First-principles data

r²SCAN run on Al3Ag7 (space group Pmmn) finished: bulk modulus K = 109 GPa
GGA-PBEsol run on ZnPd9Sb2 (space group P4/mmm) finished: bulk modulus K = 179 GPa
r²SCAN+D4 run on Er2AsCl2 (space group P-3m1) finished: E_exf = 10.13 meV/Å²
r²SCAN run on HfCu (space group P4/nmm) finished: volumetric mass density = 12.10 g/cm^3, decomposition energy (negative if stable) = 25 meV atom⁻¹, cohesive energy = 5.32 eV atom⁻¹, DOS at EF = 0.54 per eV per atom
r²SCAN run on RaPtSi3 (space group I4mm) finished: elastic shear modulus = 46 GPa, Young's modulus (Y) = 114 GPa
r²SCAN run on Lu3MgCo2 (space group P4/mmm) finished: magnetic moment per atom = 0.20 μ_B/atom
HSE run on ordered In0.75Al0.25N (space group Cm) finished: calculated minimum vertical gap between the valence and conduction bands = 1.41 eV
HSE run on samarium oxyfluoride (SmOF) (space group R-3m) (remark: 4f levels left out) finished: calculated energy gap = 6.24 eV
r²SCAN run on CuPdMg3 (space group Cmcm) finished: atomic volume = 16.8 Å^3/atom
the study of doping limits (r²SCAN, against HSE06's band edges) run on anhydrite (calcium sulfate) (space group Cmcm) finished: n-type pinning energy below the CBM = 2.52 eV, E_pin(p-type) − E_VBM = 0.48 eV, min(n-type doping limit below CBM, p-type doping limit above VBM) = 0.48 eV
an optimally tuned hybrid (PBE-based, with a spin-orbit correction) run on Hg2AgBS4 (space group Pmn2_1) finished: calculated lowest direct band gap minus fundamental band gap from the optimally tuned hybrid = 0.00 eV
r²SCAN run on Mo6SmSe4S4 (space group P1) finished: volumetric mass density = 6.38 g/cm^3, decomposition energy (negative if stable) = 10 meV atom⁻¹